Computed values

* Sr2BiNbO6 in I4/m: GGA-PBE E$_f$ -2.42 eV/atom